Computed values

Q: What does PBEsol give for monoclinic CuFeZr3(110) surface [C2/m, No. 12] (d_slab = 9.1 Å)?
A: The E_vac − E_F is 3.3 eV.

Q: What does PBEsol+SOC give for cubic Al2CoFe(110) surface [Fm-3m, No. 225] (d_slab = 4.0 Å)?
A: The E_vac − E_F is 4.6 eV.

Q: What does mTASK give for delta-NbNi3(001) surface (d_slab = 9.0 Å) (remark: doubtful: the run may have ended in a false, metastable or unconverged electronic or spin state)?
A: The E_vac − E_F is 3.6 eV.

Task: estimate the r²SCAN result for the (010) surface of Ti3C2N [Immm] (8.5 Å film).
Answer: E_vac − E_F 3.7 eV